When orthorhombic ordered Rb0.5Cs0.5O3 (space group Cmmm, #65) is calculated with HSE03, the volume per atom is 20.7 Å3/atom.
When monoclinic CaBiSbF8 (space group Cm, #8) is calculated with LDA (remark: doubtful), the conduction-band effective mass is 1.59 mₑ.
When CsHgSb (space group R3m) is calculated with PBEsol, the lowest zone-center optical phonon frequency (negative if imaginary) is 37.50 cm-1.
We ran EAM (force field) on trigonal Ni-Pt compound Ni2Pt (space group P-3m1, #164) and found that its volume per atom is 12.0 Å3/atom.